Relaxed structures from a DFT study of these cases:
- N on O's site with added H near the interface of amorphous Al2O3 on amorphous InGa3Zn2O8
- N on O's site near the interface of amorphous Al2O3 on amorphous InGa3Zn2O8

They can include metastable forms and reference structures, such as a clean host or a free molecule. Learned potentials proposed many of the starting structures, and made any amorphous part.

A periodic cell (Al52Ga30HIn10NO157Zn20, charge +3, net moment 1 μB), relaxed in r2SCAN:
271
Lattice="11 0 0 0 11 0 0 0 25.3497" pbc="T T T"
Ga 8.447 3.835 0.148
O 7.925 9.399 0.232
O 0.333 9.93 0.23
In 2.609 3.949 0.36
Zn 7.654 0.383 0.655
Zn 3.663 0.755 0.659
Ga 5.645 5.179 0.906
O 6.007 7.161 0.892
Ga 9.661 9.1 0.878
O 8.98 5.396 1.133
O 3.791 5.524 1.106
Ga 3.272 7.321 1.052
O 5.85 3.206 1.177
In 10.968 6.177 1.153
O 1.463 7.756 1.206
O 9.145 2.728 1.482
Zn 0.109 2.9 1.632
O 0.488 0.993 1.724
O 3.047 2.378 1.669
O 3.349 10.176 1.716
Zn 1.487 9.876 1.843
O 9.105 10.561 2.083
O 6.46 0.506 2.175
O 0.808 4.555 2.345
O 9.925 7.796 2.312
Ga 6.124 2.214 2.658
Zn 8.4 6.431 2.719
O 4.012 7.834 2.72
O 6.083 5.449 2.795
Ga 5.762 7.302 2.812
Ga 10.376 0.418 3.103
Zn 8.91 3.622 3.102
O 7.353 7.971 3.325
In 7.417 10.025 3.329
Ga 2.873 2.126 3.449
Ga 3.889 9.99 3.431
O 0.466 9.885 3.584
O 4.706 2.673 3.899
Ga 10.858 8.107 3.893
O 7.349 2.667 3.997
Zn 4.806 4.736 3.959
O 1.183 6.851 3.954
O 2.915 0.472 4.14
Ga 1.301 4.965 4.081
O 9.013 5.194 4.13
O 10.027 1.905 4.188
O 5.536 10.013 4.236
Zn 3.059 7.232 4.46
O 1.757 3.044 4.56
O 3.166 5.242 4.827
O 8.691 10.757 4.86
O 3.175 9.068 5.024
Zn 1.711 10.354 5.109
Ga 8.321 1.559 5.169
O 5.121 7.257 5.237
Ga 5.476 2.571 5.609
O 10.134 8.037 5.577
Zn 10.862 2.889 5.661
Ga 5.102 9.04 5.745
O 5.941 4.405 5.775
O 0.511 4.768 5.824
In 8.006 4.774 5.857
O 6.654 1.295 6.181
O 8.859 2.843 6.486
In 2.443 3.958 6.515
In 9 9.486 6.521
Zn 4.934 5.928 6.553
Zn 10.606 6.331 6.553
O 0.574 10.329 6.63
O 6.936 9.213 6.721
O 4.018 2.521 6.765
O 4.655 10.244 7.145
O 8.878 5.9 7.293
O 0.944 2.533 7.377
Ga 6.457 10.865 7.437
O 1.184 7.054 7.481
Zn 1.427 0.671 7.654
Ga 0.754 8.791 7.692
H 5.996 8.09 7.769
O 3.669 5.142 7.893
O 8.444 0.169 7.997
N 5.344 7.315 8.037
Ga 4.322 1.867 8.44
In 7.878 2.346 8.399
O 4.158 7.828 8.448
O 9.987 8.989 8.424
O 6.021 1.224 8.743
O 6.825 4.224 8.71
O 3.043 0.643 8.81
Zn 2.496 6.586 8.784
Ga 3.827 9.811 8.775
O 1.999 9.35 8.901
Ga 0.157 2.78 9.066
Zn 8.548 5.336 9.111
Ga 5.103 4.675 9.154
O 9.458 3.347 9.449
O 0.07 0.867 9.467
Ga 9.437 10.895 9.618
O 4.255 3.134 9.784
O 1.423 3.926 9.806
O 5.474 9.789 9.808
Ga 9.482 7.95 9.898
O 10.204 6.29 9.996
O 7.811 7.156 10.008
Zn 1.702 10.926 10.234
O 4.901 6.002 10.411
In 5.927 7.894 10.431
O 8.16 1.072 10.471
Zn 6.261 0.434 10.62
O 2.131 6.755 10.776
Ga 2.757 3.149 10.865
O 9.719 9.516 10.942
In 0.461 5.296 11.214
O 2.966 9.76 11.205
O 2.203 1.511 11.416
In 9.111 2.534 11.685
Ga 3.673 6.09 11.759
Zn 7.91 6.349 12.035
Ga 2.141 8.359 11.97
O 5.21 1.064 12.098
O 10.918 3.446 12.092
O 8.227 4.486 12.132
O 3.162 4.379 12.186
O 6.162 7.34 12.363
Zn 3.599 0.128 12.463
O 10.207 0.862 12.767
Ga 0.969 1.351 12.832
Ga 9.891 9.283 12.852
O 3.455 7.453 12.968
O 8.611 7.937 13.03
O 0.585 8.325 12.97
O 0.528 5.631 13.271
Ga 6.177 1.798 13.454
O 1.941 10.885 13.473
O 8.029 2.075 13.591
O 6.016 3.642 13.6
Ga 6.881 8.424 13.686
Zn 4.164 4.028 13.789
Al 7.84 4.059 13.825
O 6.657 10.215 13.837
Al 0.165 4.005 13.898
O 1.351 2.658 13.993
Al 0.67 7.044 14.276
O 9.752 10.031 14.524
Ga 9.427 0.911 14.638
O 9.516 3.953 14.594
O 7.524 5.631 14.72
Al 3.781 7.489 14.831
O 4.253 5.693 14.934
O 5.82 7.64 15.084
O 3.455 9.289 15.067
O 5.535 1.401 15.179
O 2.115 6.784 15.197
Al 2.074 10.428 15.155
O 10.367 7.264 15.393
Al 6.502 10.911 15.428
O 3.322 3.417 15.499
Al 5.915 5.809 15.595
O 0.87 4.278 15.728
Al 8.787 6.497 15.742
Al 1.527 2.479 15.79
Al 2.555 5.122 15.806
O 10.572 1.888 15.874
O 8.104 0.398 15.976
O 2.365 0.931 16.012
Al 10.017 8.981 16.017
O 0.767 9.607 16.036
O 8.294 8.235 16.051
Al 4.822 2.728 16.21
Al 9.827 3.534 16.385
O 5.873 4.151 16.451
O 5.791 9.793 16.549
Al 4.133 9.331 16.73
Al 6.659 8.216 16.758
O 9.05 5.168 16.909
O 8.147 2.874 16.98
O 4.102 7.605 16.951
O 6.782 6.376 17.152
Al 7.379 4.433 17.373
Al 8.068 1.23 17.539
O 2.663 5.285 17.55
O 2.994 10.186 17.634
O 4.39 1.968 17.689
O 1.65 2.574 17.723
Al 1.248 9.612 17.767
Al 2.783 1.016 17.905
Al 2.959 6.947 18.129
O 10.29 9.124 18.068
O 10.431 3.467 18.169
O 1.51 7.944 18.222
O 6.623 0.622 18.333
Al 1.34 4.322 18.363
O 9.485 0.83 18.505
Al 0.044 1.806 18.528
O 6.98 8.537 18.472
O 1.029 0.217 18.55
O 0.261 5.709 18.592
Al 9.595 5.048 18.94
Al 7.385 6.837 18.942
Al 10.883 7.42 18.949
O 7.626 4.792 19.086
O 9.132 6.859 19.05
Al 5.225 1.564 19.226
Al 9.586 10.249 19.34
Al 6.499 10.067 19.384
O 4.854 9.345 19.647
O 3.487 0.926 19.676
O 3.594 6.791 19.744
O 2.079 4.226 20.045
O 6.062 2.92 20.126
O 6.093 6.452 20.095
O 0.632 1.905 20.223
O 8.088 10.091 20.221
Al 1.157 0.152 20.45
Al 6.271 4.708 20.522
O 5.817 0.462 20.622
Al 5.04 7.835 20.639
O 2.254 9.72 20.585
O 9.916 4.692 20.662
O 0.31 7.492 20.668
O 10.601 10.329 20.741
Al 3.925 10.47 20.678
Al 3.089 5.505 20.815
Al 1.491 3.015 21.224
O 4.526 4.656 21.43
Al 6.691 1.812 21.462
Al 0.191 5.809 21.518
Al 1.865 8.136 21.52
O 6.378 8.588 21.635
O 8.376 2.34 21.914
O 1.938 6.25 21.907
O 3.738 8.137 21.908
Al 7.746 9.574 21.885
O 7.319 4.889 22.017
Al 8.986 4.182 22.101
O 2.862 2.434 22.238
O 1.169 0.409 22.251
O 0.613 3.994 22.352
O 4.065 10.892 22.494
Al 10.779 10.189 22.555
Al 4.282 3.399 22.651
O 9.252 9.074 22.692
O 7.247 0.099 22.848
O 5.765 2.459 22.83
O 9.961 6.013 22.78
Al 2.644 0.813 23.029
O 0.957 8.833 23.018
Al 8.595 1.374 23.41
Al 6.726 5.777 23.437
Al 9.41 7.481 23.489
Al 4.329 7.918 23.527
Al 5.524 10.787 23.539
O 5.17 6.426 23.655
O 10.097 0.504 23.84
O 9.408 3.724 23.872
Al 0.165 3.997 24.012
O 7.748 7.125 23.986
O 5.506 9.136 24.201
O 4.188 3.511 24.411
O 2.227 0.573 24.688
Al 5.836 2.6 24.733
O 2.988 8.034 24.68
O 7.652 1.952 24.812
O 6.786 4.556 24.784
Al 1.162 8.426 24.76
O 5.249 0.877 24.901
O 0.66 2.634 25.04
O 1.044 5.193 24.966
O 10.382 7.721 24.964
Al 6.766 8.192 25.024
Al 0.506 0.789 25.165

A periodic cell (Al52Ga30HIn10NO157Zn20, charge +4), relaxed in r2SCAN:
271
Lattice="11 0 0 0 11 0 0 0 25.3497" pbc="T T T"
Ga 8.495 3.997 0.03
Ga 5.362 5.107 0.24
O 0.377 10.008 0.197
In 2.527 3.894 0.358
O 7.868 9.109 0.536
Zn 3.694 0.802 0.778
Ga 9.664 9.184 0.828
O 9.092 5.481 1.01
O 6.281 6.657 0.983
Zn 8.049 1.13 1.147
O 5.909 3.348 1.147
O 3.74 5.492 1.093
Ga 3.228 7.25 1.074
In 0.05 6.27 1.188
O 1.511 7.871 1.287
O 9.107 2.829 1.382
Zn 0.112 2.994 1.554
O 0.448 1.097 1.669
O 3.064 2.416 1.746
Zn 1.447 9.978 1.819
O 3.26 10.388 2.016
O 9.143 10.692 2.024
O 9.959 7.938 2.278
O 6.605 0.842 2.42
O 0.782 4.619 2.354
O 4.271 7.811 2.52
Zn 8.516 6.55 2.581
Ga 5.987 2.571 2.794
Ga 5.872 6.929 2.798
Ga 10.377 0.537 3.12
Zn 9.086 3.643 3.099
In 7.354 9.979 3.088
O 7.329 7.931 3.292
Ga 4.005 9.465 3.339
Ga 2.903 2.279 3.542
O 0.495 10.037 3.602
Ga 10.772 8.29 3.872
O 7.372 3.002 4.002
O 9.125 5.318 3.988
O 6.057 5.548 3.972
O 9.95 2.025 4.101
O 4.675 2.724 4.102
Ga 1.171 4.989 4.129
O 0.941 6.906 4.065
O 5.547 9.826 4.252
O 3.188 0.697 4.581
O 1.674 3.132 4.572
O 8.543 10.863 4.725
O 3.204 8.897 4.989
Zn 1.872 10.368 4.999
Ga 7.943 1.591 5.095
O 2.856 5.437 5.128
Zn 4.718 5.408 5.284
In 7.664 4.773 5.357
Ga 4.663 1.443 5.504
Zn 2.275 7.272 5.48
O 9.974 8.292 5.514
Zn 10.6 2.908 5.727
O 0.251 4.793 5.833
Ga 5.088 9.063 5.873
O 6.358 1.052 6.089
Zn 10.355 6.468 6.194
O 8.643 2.814 6.372
O 5.06 7.233 6.372
In 8.844 9.734 6.451
O 0.768 10.579 6.545
In 2.173 4.06 6.649
O 5.94 4.441 6.644
O 6.868 9.11 6.845
O 3.605 2.323 6.851
O 8.572 6.015 6.93
O 1.124 7.356 7.117
O 4.511 10.336 7.117
Zn 1.906 0.943 7.265
H 4.586 7.316 7.254
O 0.774 2.534 7.355
Zn 6.985 7.106 7.426
Ga 0.617 9.063 7.581
Ga 6.314 10.747 7.769
N 6.093 5.109 7.922
O 8.279 0.2 8.018
O 3.02 5.355 8.031
In 7.812 2.391 8.271
O 9.886 9.128 8.321
Ga 4.254 1.94 8.541
O 5.977 1.427 8.733
O 7.047 4.378 8.693
O 4.14 7.938 8.74
Zn 8.82 5.261 8.79
Zn 2.312 7.069 8.768
Ga 3.716 9.759 8.842
O 3.036 0.606 8.881
O 1.803 9.297 8.943
Ga 4.5 4.956 9.002
Ga 0.087 2.672 9.078
O 9.41 3.363 9.32
O 7.551 7.484 9.319
O 10.923 0.871 9.616
O 5.633 10.007 9.578
Ga 9.254 8.032 9.735
Ga 9.321 10.925 9.65
O 4.082 3.28 9.751
O 1.258 3.89 9.835
O 9.981 6.363 9.929
Zn 1.59 10.949 10.137
In 5.707 7.939 10.197
O 8.093 1.129 10.477
O 4.832 5.955 10.492
Zn 6.223 0.554 10.639
O 1.947 6.813 10.788
Ga 2.611 3.18 10.893
O 9.521 9.48 10.91
O 3.001 9.767 11.102
In 0.293 5.335 11.154
O 2.145 1.497 11.401
In 9.058 2.525 11.689
Ga 3.501 6.098 11.709
Ga 2.104 8.426 11.94
O 5.143 1.116 12.098
O 10.836 3.464 12.067
O 6.207 7.533 12.133
O 3.027 4.395 12.218
O 8.172 4.475 12.154
Zn 7.72 6.284 12.189
Zn 3.537 0.156 12.383
O 10.156 0.853 12.762
Ga 0.921 1.299 12.816
Ga 9.821 9.226 12.816
O 3.419 7.477 12.922
O 0.542 8.338 12.94
O 8.566 7.876 13.074
O 0.438 5.627 13.224
O 1.906 10.824 13.429
Ga 6.136 1.765 13.476
O 7.989 2.048 13.604
O 5.983 3.613 13.634
Ga 6.823 8.489 13.596
Zn 4.136 4.026 13.742
Al 7.813 3.998 13.846
O 6.634 10.272 13.827
Al 0.124 3.987 13.855
O 1.298 2.621 13.967
Al 0.641 7.03 14.223
O 9.729 10.002 14.485
Ga 9.408 0.886 14.63
O 9.494 3.903 14.586
O 7.505 5.605 14.69
Al 3.748 7.459 14.774
O 4.24 5.676 14.907
O 5.819 7.632 15.002
O 3.411 9.252 15.043
O 2.087 6.741 15.14
Al 2.033 10.392 15.127
O 5.52 1.386 15.21
O 10.363 7.244 15.369
Al 6.495 10.91 15.446
O 3.292 3.393 15.48
Al 5.897 5.79 15.571
O 0.83 4.24 15.712
Al 8.782 6.476 15.708
Al 1.498 2.437 15.767
Al 2.516 5.089 15.78
O 10.566 1.843 15.881
O 8.111 0.35 15.994
O 2.344 0.885 15.994
Al 9.999 8.955 15.968
O 0.732 9.587 16.046
O 8.303 8.214 16.05
Al 4.794 2.72 16.208
Al 9.855 3.513 16.374
O 5.863 4.135 16.454
O 5.769 9.767 16.531
Al 6.656 8.201 16.711
Al 4.108 9.295 16.684
O 9.065 5.146 16.876
O 4.107 7.569 16.916
O 8.163 2.834 16.959
O 6.791 6.364 17.114
Al 7.404 4.394 17.328
Al 8.095 1.198 17.547
O 2.636 5.261 17.525
O 2.992 10.128 17.64
O 4.369 1.927 17.685
O 1.639 2.53 17.718
Al 1.224 9.562 17.779
Al 2.767 0.96 17.893
Al 2.978 6.914 18.109
O 10.313 9.084 18.15
O 10.422 3.431 18.195
O 1.509 7.884 18.221
O 6.639 0.588 18.347
Al 1.39 4.263 18.401
O 7.006 8.523 18.429
O 1.048 0.177 18.571
O 9.48 0.789 18.563
Al 0.052 1.767 18.561
O 0.31 5.627 18.792
Al 7.408 6.821 18.878
O 7.648 4.708 19.049
Al 9.604 4.979 18.998
O 9.149 6.788 19.048
Al 10.895 7.382 18.993
Al 5.205 1.512 19.209
Al 6.535 10.031 19.355
Al 9.59 10.202 19.408
O 3.493 0.858 19.695
O 3.651 6.747 19.709
O 4.944 9.277 19.752
O 2.237 4.112 20.023
O 6.127 6.397 20.021
O 6.024 2.873 20.123
O 0.684 1.877 20.248
O 8.074 9.969 20.288
Al 6.303 4.66 20.431
Al 1.226 0.115 20.469
O 5.803 0.41 20.634
O 2.321 9.662 20.631
O 0.284 7.493 20.718
Al 5.082 7.739 20.664
Al 3.994 10.427 20.736
O 9.863 4.652 20.762
Al 3.151 5.458 20.776
O 10.638 10.338 20.781
Al 1.604 2.952 21.242
Al 6.611 1.762 21.457
O 4.6 4.686 21.482
Al 0.247 5.757 21.489
Al 1.897 8.087 21.541
O 1.992 6.224 21.819
O 6.432 8.289 21.798
O 8.322 2.134 21.915
O 7.356 4.802 21.904
Al 7.743 9.394 21.95
Al 8.902 3.876 22.024
O 3.805 8.002 21.961
O 1.264 0.381 22.282
O 2.97 2.391 22.29
O 0.758 4.006 22.305
Al 10.836 10.168 22.571
O 4.141 10.771 22.598
Al 4.343 3.413 22.683
O 9.31 9.011 22.719
O 5.764 2.397 22.862
O 7.224 10.886 22.947
O 10.373 6.021 23.007
O 1.022 8.826 23.034
Al 2.74 0.769 23.08
Al 6.833 5.753 23.288
Al 8.524 1.135 23.425
Al 9.555 7.441 23.532
Al 4.389 7.845 23.583
Al 5.564 10.647 23.734
O 10.125 0.476 23.817
O 9.427 3.778 23.759
Al 0.14 4.337 23.887
O 5.272 6.331 23.89
O 7.87 7.016 23.958
O 5.564 8.97 24.382
O 4.289 3.665 24.462
O 6.861 4.426 24.538
O 2.278 0.683 24.749
Al 5.941 2.529 24.745
O 3.016 7.988 24.703
O 7.685 1.894 24.775
Al 1.208 8.47 24.776
O 5.221 0.869 24.966
O 0.647 2.794 24.969
O 1.136 5.314 24.997
O 10.457 7.792 25.012
Al 0.526 0.898 25.114
Al 6.85 7.93 25.145

A periodic cell (Al52Ga30HIn10NO157Zn20, charge +4), relaxed in r2SCAN:
271
Lattice="11 0 0 0 11 0 0 0 25.3497" pbc="T T T"
Ga 8.482 3.974 0.026
Ga 5.349 5.085 0.241
O 0.369 9.997 0.201
In 2.505 3.885 0.398
O 7.882 9.11 0.448
Zn 3.67 0.798 0.817
Ga 9.651 9.172 0.824
O 9.076 5.465 0.994
O 6.278 6.642 0.955
Zn 8.049 1.09 1.135
O 5.874 3.322 1.144
O 3.733 5.487 1.104
Ga 3.208 7.234 1.053
In 0.032 6.261 1.17
O 1.507 7.882 1.281
O 9.083 2.813 1.382
Zn 0.091 2.978 1.583
O 0.397 1.077 1.675
O 2.994 2.394 1.787
Zn 1.44 9.973 1.827
O 9.109 10.652 2.035
O 0.776 4.624 2.337
O 9.939 7.904 2.257
O 3.183 10.554 2.254
O 6.601 0.82 2.393
O 4.29 7.855 2.447
Zn 8.477 6.545 2.554
Ga 5.982 2.54 2.786
Ga 5.852 6.897 2.771
Ga 10.328 0.514 3.137
Zn 9.046 3.645 3.091
In 7.318 9.992 3.152
O 7.283 7.939 3.261
Ga 4.015 9.425 3.37
Ga 2.844 2.202 3.591
O 0.444 10.006 3.588
O 6.023 5.445 3.853
Ga 10.74 8.25 3.859
O 7.344 2.992 4.008
O 9.099 5.328 3.972
O 0.971 6.921 4.04
O 9.946 2.042 4.085
O 4.642 2.527 4.053
Ga 1.183 5.017 4.109
O 5.505 9.913 4.308
O 1.649 3.17 4.557
O 8.568 10.89 4.724
O 2.961 0.803 4.981
O 3.198 8.863 4.993
Zn 1.813 10.237 4.974
Ga 7.96 1.615 5.108
O 2.89 5.443 5.122
In 7.642 4.81 5.344
Zn 4.769 5.608 5.291
Zn 2.272 7.253 5.512
O 9.922 8.257 5.484
Ga 4.675 1.442 5.566
Zn 10.622 2.942 5.697
O 0.261 4.83 5.824
Ga 5.143 8.992 5.911
O 6.383 1.075 6.129
Zn 10.329 6.471 6.222
O 5.311 7.222 6.208
O 8.666 2.848 6.36
In 8.91 9.768 6.46
O 0.7 10.565 6.528
In 2.196 4.085 6.617
O 5.977 4.435 6.659
O 3.74 2.495 6.889
O 6.942 9.203 6.869
Zn 2.009 0.966 7.003
O 8.564 6.013 6.972
O 1.109 7.364 7.127
O 4.542 10.273 7.157
O 0.829 2.531 7.313
Zn 6.896 7.125 7.376
Ga 0.637 9.081 7.587
Ga 6.347 10.78 7.76
N 6.093 5.099 7.929
O 8.343 0.261 8.031
O 2.938 5.39 8.079
In 7.825 2.431 8.248
O 9.911 9.111 8.325
Ga 4.258 1.948 8.562
O 5.994 1.459 8.742
O 3.021 0.616 8.784
O 7.013 4.375 8.766
Zn 8.779 5.297 8.811
Zn 2.351 7.145 8.76
Ga 4.46 4.933 8.881
O 1.841 9.28 8.934
Ga 3.755 9.755 8.868
Ga 0.108 2.681 9.012
O 4.157 7.932 9.064
O 9.444 3.405 9.29
O 7.543 7.511 9.273
O 10.932 0.914 9.64
O 5.679 10.079 9.608
Ga 9.229 8.081 9.727
Ga 9.329 10.981 9.659
O 4.082 3.306 9.767
O 1.243 3.909 9.837
Zn 1.613 0 10.066
O 9.782 6.376 10.182
In 5.815 8.075 10.271
O 8.104 1.183 10.49
Zn 6.239 0.635 10.641
O 4.886 5.798 10.567
O 1.944 6.825 10.815
Ga 2.597 3.2 10.885
O 9.5 9.533 10.902
H 5.553 5.256 11.028
O 2.989 9.842 11.098
In 0.282 5.325 11.154
O 2.159 1.519 11.399
In 9.085 2.54 11.685
Ga 3.417 6.122 11.758
Ga 2.123 8.499 11.949
O 5.153 1.163 12.107
O 10.86 3.448 12.094
O 8.188 4.49 12.127
Zn 8.09 6.365 12.078
O 6.338 7.411 12.112
O 3.034 4.404 12.23
Zn 3.546 0.208 12.386
O 10.166 0.781 12.755
Ga 0.923 1.303 12.804
Ga 9.866 9.359 12.816
O 3.48 7.539 12.901
O 0.563 8.385 12.943
O 8.659 7.938 13.073
O 0.425 5.644 13.22
O 1.922 10.839 13.432
Ga 6.159 1.816 13.47
O 8.012 2.074 13.6
O 5.998 3.663 13.58
Ga 6.876 8.423 13.59
Zn 4.139 4.016 13.763
Al 7.832 4.045 13.827
O 6.647 10.21 13.799
Al 0.141 3.999 13.877
O 1.298 2.611 13.974
Al 0.634 7.059 14.213
O 9.744 10.018 14.538
O 9.502 3.926 14.592
Ga 9.409 0.889 14.653
O 7.53 5.62 14.705
Al 3.769 7.477 14.781
O 4.245 5.682 14.897
O 5.828 7.623 14.995
O 3.429 9.267 15.044
O 2.101 6.75 15.096
Al 2.045 10.399 15.128
O 5.525 1.387 15.181
O 10.382 7.24 15.394
Al 6.489 10.888 15.399
O 3.302 3.394 15.479
Al 5.91 5.788 15.559
O 0.852 4.252 15.697
Al 8.801 6.472 15.729
Al 1.504 2.442 15.772
Al 2.524 5.104 15.77
O 10.561 1.854 15.882
O 8.082 0.365 15.98
O 2.349 0.89 16.001
Al 10.015 8.951 16.004
O 0.759 9.576 16.048
O 8.309 8.205 16.056
Al 4.798 2.707 16.208
Al 9.831 3.505 16.384
O 5.866 4.126 16.429
O 5.779 9.764 16.518
Al 6.663 8.197 16.713
Al 4.117 9.304 16.69
O 9.062 5.139 16.895
O 4.098 7.574 16.903
O 8.15 2.831 16.965
O 6.778 6.356 17.12
Al 7.392 4.395 17.331
Al 8.074 1.191 17.545
O 2.635 5.268 17.515
O 3.001 10.132 17.647
O 4.372 1.923 17.685
O 1.638 2.534 17.715
Al 1.238 9.563 17.78
Al 2.765 0.962 17.9
Al 2.978 6.916 18.108
O 10.305 9.082 18.125
O 10.415 3.423 18.192
O 1.509 7.885 18.226
O 6.628 0.579 18.355
Al 1.39 4.266 18.396
O 6.996 8.514 18.433
O 9.473 0.781 18.545
O 1.045 0.177 18.566
Al 0.045 1.764 18.559
O 0.301 5.625 18.767
Al 7.398 6.812 18.888
Al 9.597 4.976 18.992
O 9.141 6.787 19.047
Al 10.891 7.374 18.989
O 7.634 4.705 19.052
Al 5.2 1.504 19.216
Al 6.524 10.023 19.364
Al 9.583 10.199 19.398
O 3.485 0.861 19.697
O 3.647 6.737 19.705
O 4.924 9.274 19.737
O 2.224 4.111 20.022
O 6.118 6.389 20.033
O 6.018 2.86 20.131
O 0.676 1.872 20.246
O 8.07 9.971 20.283
Al 6.29 4.648 20.438
Al 1.218 0.113 20.472
O 5.788 0.398 20.639
O 2.311 9.659 20.626
O 0.278 7.481 20.713
Al 5.071 7.739 20.658
Al 3.984 10.424 20.738
O 9.859 4.644 20.753
Al 3.144 5.453 20.779
O 10.632 10.331 20.772
Al 1.595 2.947 21.243
Al 6.597 1.747 21.472
O 4.586 4.67 21.484
Al 0.239 5.748 21.498
Al 1.886 8.083 21.539
O 1.984 6.219 21.821
O 6.415 8.312 21.778
O 8.311 2.124 21.916
O 7.349 4.783 21.904
Al 7.735 9.399 21.946
Al 8.9 3.866 22.021
O 3.793 7.998 21.952
O 1.251 0.377 22.284
O 2.953 2.382 22.297
O 0.747 3.998 22.306
Al 10.822 10.163 22.567
O 4.124 10.764 22.6
Al 4.323 3.405 22.697
O 9.3 9.004 22.709
O 5.741 2.382 22.872
O 7.205 10.887 22.942
O 10.353 6.009 23.004
O 1.012 8.824 23.026
Al 2.724 0.76 23.093
Al 6.819 5.723 23.291
Al 8.512 1.128 23.428
Al 9.538 7.432 23.526
Al 4.376 7.826 23.573
Al 5.545 10.634 23.737
O 10.113 0.466 23.818
O 9.419 3.757 23.756
Al 0.135 4.312 23.895
O 5.253 6.308 23.87
O 7.852 6.997 23.931
O 5.545 8.953 24.372
O 4.261 3.652 24.475
O 6.845 4.402 24.538
O 3 7.978 24.688
O 2.266 0.66 24.767
O 7.663 1.875 24.775
Al 5.917 2.504 24.757
Al 1.194 8.467 24.768
O 5.185 0.846 24.978
O 0.634 2.781 24.982
O 1.134 5.305 24.99
O 10.455 7.78 24.998
Al 0.508 0.888 25.129
Al 6.844 7.92 25.122
